{"compound": "tetragonal Pt8Ir", "space_group": "I4/mmm, tetragonal", "system": "(001) surface plane, 5.8 Å thick film", "method": "optPBE-vdW", "remark": "doubtful: it includes the strain energy of another functional's geometry", "specific surface energy [J/m²]": 2.00}
{"compound": "cubic TaGe", "space_group": "P2_13, cubic", "method": "r2SCAN+SOC", "computed energy gap [eV]": 0.00}
{"compound": "antifluorite lithium oxide", "system": "Sn dopant on a Li site (SnLi), doped with 6.25% tin", "method": "r2SCAN+D3(BJ)", "total spin moment per cell [Bohr magnetons]": 1, "maximum local spin moment [Bohr magnetons]": 0.324}
{"compound": "MAX-phase GaTa2C", "system": "Co dopant on a Ta site (CoTa), 1-in-16 replacement", "method": "PBEsol", "substitution energy E_sub [eV]": 1.99}